Simulation summary

elementary step cyclo[C(CHCH<sub>3</sub>)CHCHCHCHCH]* → cyclo[C(CHCH<sub>2</sub>)CHCHCHCHCH]* + H* on the Mo(111) surface
functional: rev-vdW-DF2
remark: not checked against measurements
reaction energy relative to isolated adsorbed species, without coadsorbate interactions: -0.31 eV